ZrTi₂PdO [I4/mcm, #140] | PBEsol | density of states within about 0.4 eV of the Fermi energy 0.803 states/eV per atom
BaNi₂Si [P6₃/mmc, #194], V_Ni⁰, 32-atom cell | LAK | density of states within about 0.4 eV of the Fermi energy 0.646 states/eV per atom
Sc₂Mn₃Cd₄ [Fmmm, #69] | HISS | density of states within about 0.4 eV of the Fermi energy 0.402 states/eV per atom | spin polarisation near the Fermi level -18.04 % | largest local spin magnetic moment μ_spin 4.311 μB
Y2Ni4ZnAs3 [P-4m2], neutral Ni vacancy (site 3 of 3), 30-atom cell | r2SCAN+rVV10 | density of states within about 0.4 eV of the Fermi energy 0.551 states/eV per atom
CaPtPdAl₂ [P4/nmm, #129], V_Al⁰ (5-fold site), 30-atom cell | PBEsol | density of states within about 0.4 eV of the Fermi energy 0.452 states/eV per atom
Hf₂ZrN [Cmmm, #65], B_N, 1 in 9 | HSE06 | density of states within about 0.4 eV of the Fermi energy 0.417 states/eV per atom
ZrCoGa₂ [Cmcm, #63], Nᵢ⁰, 32-atom cell | HSE06 | density of states within about 0.4 eV of the Fermi energy 0.353 states/eV per atom
Hf5Ge3 [P63/mcm] | rSCAN | density of states within about 0.4 eV of the Fermi energy 0.462 states/eV per atom